DFT results

clean TiN (100) facet, H2 adsorbed on a full inhibitor layer of (dimethylamino)dimethyl(octyl)silane (bound by SiMe2(nOct)(NMe2) → SiC12H28N* + ½ H2; 1.1 per nm²), in-plane cell area 1.78 nm²
functional: r²SCAN+rVV10
remark: the reference surface relaxed to a lower form
dipole moment change per cell upon adsorption (positive end outward = positive): 0.04 e Å
Φ(with adsorbate) − Φ(without adsorbate): -0.04 eV
adsorption-energy ZPE correction: 0.14 eV
harmonic ΔS of adsorption at 250 °C and 1 bar: -110 J/(mol K)

bare Cu(111) slab, reaction SiH2(NEt2)2 → C8H21N2Si* + H* (by C-H scission; SiH2(NEt2)2 = bis(diethylamino)silane) at a full inhibitor layer of aniline (bound by aniline → C6H6N* + ½ H2; 5.4 per nm²), less one molecule per cell,, lateral cell area 1.48 nm², under 10 Pa of gas
functional: transition-state theory on r²SCAN+rVV10
remark: not checked against measurements; assumes that the H is carried off; with estimated vibrations
log10(r_net / s⁻¹) per site at 150 °C, competing reactions neglected: -19.9
log10(r_net / s⁻¹) per site at 250 °C, competing reactions neglected: -16.6
log10(r_net / s⁻¹) per site at 350 °C, competing reactions neglected: -14.4

amorphous SiO₂ film surface with an areal OH density of 4.1/nm², tricarbonyl(trimethylenemethane)ruthenium adsorbed on a full inhibitor layer of octylphosphonic acid (bound by OctPO3H2 + OH* → PC8H18O3* + H2O; 4.1 per nm²), lateral cell area 1.45 nm², under 10 Pa of gas
functional: transition-state theory on ωB97M-V//r²SCAN+rVV10
remark: not checked against measurements; one patch of a glass that a learned potential made; the slab has a lower form; with estimated vibrations
lg θeq for molecular adsorption at 250 °C, with no reactions considered: -8.1

amorphous MoO3 with 4.1 OH per nm² (a model of molybdenum's native oxide), carrying the product of Mo(cht)(CO)3 → Mo(cht)(CO)2* + CO, reaction Mo(cht)(CO)2* + H2 → MoH(cht)(CO)2* + H* (with that H on an atom that held the fragment), in-plane cell area 1.46 nm²
functional: HSE06-D3(BJ)//r²SCAN+rVV10
remark: not checked against measurements; one patch of a glass that a learned potential made; the precursor's own reaction is doubtful; the reference surface relaxed to a lower form; the surface rearranged as it relaxed
ΔE_rxn (separated reactants → adsorbed products): -0.36 eV

Ru(0001) surface covered by a quarter monolayer of oxygen on hcp sites in a (2×2) pattern, reaction Ru(tmm)(CO)3 → C7H5O3Ru* + H* (by C-H scission, on the surface's metal atoms; Ru(tmm)(CO)3 = tricarbonyl(trimethylenemethane)ruthenium) at a full inhibitor layer of (dimethylamino)trimethylsilane (bound by SiMe3(NMe2) → SiC3H9* + C2H6N*; 1.1 per nm²), lateral cell area 1.76 nm², under 10 Pa of gas
functional: transition-state theory on rev-vdW-DF2//r²SCAN+rVV10
remark: not checked against measurements; the inhibitors move aside, over an unknown barrier; with estimated vibrations
Arrhenius activation energy referenced to the adsorbed state at 250 °C: 0.54 eV
lg(k/s⁻¹) for the reaction starting from the adsorbed state, 250 °C: 8.9
log10 of the reaction probability per surface collision at 250 °C: 0.0

W(110), with half a layer of O in threefold hollows (2×1), reaction MoO2Cl2 → MoO2Cl* + Cl*, 1.13 nm² cell, gas at 10 Pa
functional: transition-state theory on r²SCAN+rVV10
remark: this method missed its lab check on sticking probabilities; a bond of the adsorbed molecule is much longer than in the gas; a lower path may exist; a structure isn't fully relaxed; other bonds change too
Arrhenius activation energy referenced to the adsorbed state at 250 °C: 0.24 eV
log10(ν / s⁻¹) of the reaction out of the adsorbed state at 250 °C: 13.4
lg(k/s⁻¹) for the reaction starting from the adsorbed state, 250 °C: 11.1
log10(r_fwd / s⁻¹) per site at 250 °C, reverse reaction neglected: 4.2

disordered RuO2 layer on Ru(0001), with 3.8 OH per nm² (a model of ruthenium's native oxide), carrying the product of O-H* + MoOCl4 → O-MoOCl3* + HCl, H2 adsorbed, lateral cell area 1.57 nm², under 10 Pa of gas
functional: transition-state theory on optB88-vdW//r²SCAN+rVV10
remark: not checked against measurements; its electronic state is in doubt; one patch of a glass that a learned potential made
lg θeq for molecular adsorption at 250 °C, with no reactions considered: -8.5

bare Pt(111) slab, reaction HfCp(NMe2)3 → C11H22HfN3* + H* (by C-H scission; HfCp(NMe2)3 = (cyclopentadienyl)tris(dimethylamido)hafnium), in-plane cell area 1.07 nm²
functional: r²SCAN+rVV10
remark: this method missed its lab check on barriers; its electronic state is in doubt
activation energy from the adsorbed state: 0.80 eV
transition-state energy relative to the separated reactants: -2.54 eV

amorphous Al2O3 with 7.2 F per nm², reaction [C6H6N]H* + Hf(NMe2)4 → [C6H6N]Hf(NMe2)3* + HNMe2 (Hf(NMe2)4 = tetrakis(dimethylamido)hafnium) at a full inhibitor layer of aniline (bound by aniline → aniline*; 0.9 per nm²), 1.11 nm² cell, gas at 10 Pa
functional: transition-state theory on ωB97M-V//r²SCAN+rVV10
remark: not checked against measurements; one patch of a glass that a learned potential made; the slab has a lower form; with estimated vibrations
−kB d ln k_des/d(1/T) of the gaseous product at 250 °C: 1.02 eV
log10 of the desorption rate constant of the gaseous product in s⁻¹ at 250 °C: 6.4

OH-covered m-HfO₂(-111) (terminal hydroxyls: 2.3 nm⁻², bridging hydroxyls: 2.3 nm⁻²), reaction [C6H6N]* + MoCl5 → Cl* + [C6H6N]MoCl4 at a full inhibitor layer of aniline (bound by aniline + OH* → C6H6N* + H2O; 4.6 per nm²), in-plane cell area 1.31 nm²
functional: optB88-vdW//r²SCAN+rVV10
remark: not checked against measurements; a higher saddle may lie on the way; an unconfirmed saddle
transition-state energy relative to the separated reactants: 2.61 eV
activation energy from the adsorbed state: 3.36 eV

hydroxylated monoclinic ZrO2(-111), with 4.5 bridging OH per nm², reaction Ru(C6H6)(chd) → Ru(C6H6)* + chd (Ru(C6H6)(chd) = (benzene)(1,3-cyclohexadiene)ruthenium), 1.33 nm² cell, gas at 10 Pa
functional: transition-state theory on rev-vdW-DF2//r²SCAN+rVV10
remark: not checked against measurements
−kB d ln k_des/d(1/T) of the gaseous product at 250 °C: 0.41 eV
log10 of the desorption rate constant of the gaseous product in s⁻¹ at 250 °C: 12.6

clean CoSi₂(111) whose top three atomic planes are Si, Co and Si, in that order, MoO2Cl2 adsorbed on a full inhibitor layer of (dimethylamino)trimethylsilane (bound by SiMe3(NMe2) → SiC5H14N* + H*; 2.7 per nm²), in-plane cell area 1.10 nm²
functional: r²SCAN+rVV10
remark: not checked against measurements; it binds more strongly between the inhibitors
adsorption energy for molecular (undissociated) adsorption, negative if favorable: -0.48 eV

AlN(0001), with NH2 on three in four of the top Al atoms and NH3 on the rest, carrying the product of Ru(chd)(CO)3 → Ru(chd)(CO)2* + CO, H2 adsorbed, lateral cell area 1.00 nm², under 10 Pa of gas
functional: transition-state theory on HSE06-D3(BJ)//r²SCAN+rVV10
remark: not checked against measurements; the polar slab has an unscreened field
lg θeq for molecular adsorption at 250 °C, with no reactions considered: -8.8

wurtzite-type CoO(0001) surface with a bridging OH coverage of 5.7 nm⁻² (model of the native oxide of Co), tricarbonyl(trimethylenemethane)ruthenium adsorbed on a full inhibitor layer of butanethiol (bound by BuSH + OH* → C4H9S* + H2O; 5.7 per nm²), less one molecule per cell,, in-plane cell area 1.40 nm²
functional: transition-state theory on r²SCAN+rVV10
remark: not checked against measurements; with estimated vibrations
decadic logarithm of the molecular desorption rate constant in s⁻¹ at 150 °C: 12.8

clean NiAl (110) facet, tricarbonyl(trimethylenemethane)ruthenium adsorbed, lateral cell area 0.92 nm², under 10 Pa of gas
functional: transition-state theory on rev-vdW-DF2//r²SCAN+rVV10
remark: not checked against measurements; the adsorbed molecule has a nearly broken bond
lg θeq for molecular adsorption at 250 °C, with no reactions considered: -3.5

amorphous Si3N4 with 4.3 NH2 and 4.3 NH per nm², reaction C8H18O3P* + H* → C8H18 + HO3P* at a full inhibitor layer of octylphosphonic acid (bound by OctPO3H2 + NH2* → PC8H18O3* + NH3; 4.3 per nm²), 1.16 nm² cell
functional: transition-state theory on HSE06-D3(BJ)//r²SCAN+rVV10
remark: r2SCAN+rVV10 missed its lab check on layers' densities and losses; its edge-sharing tetrahedra may be unusually reactive; one patch of a glass that a learned potential made; the slab has a lower form
forward Arrhenius activation energy at 250 °C: 2.93 eV
log10(kf/s⁻¹) at 250 °C: -14.5

bare Ta(110) slab, reaction SiMe3(NMe2) → C5H14NSi* + H* (by C-H scission; SiMe3(NMe2) = (dimethylamino)trimethylsilane), lateral cell area 1.23 nm², under 10 Pa of gas
functional: transition-state theory on rev-vdW-DF2//r²SCAN+rVV10
remark: this method missed its lab check on sticking probabilities
Arrhenius activation energy referenced to the adsorbed state at 250 °C: 0.31 eV
lg(k/s⁻¹) for the reaction starting from the adsorbed state, 250 °C: 8.5
log10(k_rev/s⁻¹) at 250 °C: -4.8
log10 of the reaction probability per surface collision at 250 °C: -1.4

amorphous Si2N2O with 1.7 NH2, 3.4 OH and 3.4 NH per nm², tetrakis(tert-butoxo)hafnium adsorbed, 1.18 nm² cell
functional: transition-state theory on HSE06-D3(BJ)//r²SCAN+rVV10
remark: not checked against measurements; a lower, reacted state exists; crowded by its periodic images; one patch of a glass that a learned potential made; the slab has a lower form
Arrhenius activation energy of molecular desorption at 250 °C: 1.24 eV
decadic logarithm of the molecular desorption rate constant in s⁻¹ at 150 °C: 7.9
decadic logarithm of the molecular desorption rate constant in s⁻¹ at 250 °C: 10.7
decadic logarithm of the molecular desorption rate constant in s⁻¹ at 350 °C: 12.6

(2×1)-O/Mo(110) with 1/2 ML of O at 3-fold sites, tricarbonyl(trimethylenemethane)ruthenium adsorbed, lateral cell area 1.12 nm², under 10 Pa of gas
functional: transition-state theory on rev-vdW-DF2//r²SCAN+rVV10
remark: not checked against measurements; a lower, reacted state exists
lg θeq for molecular adsorption at 250 °C, with no reactions considered: -8.6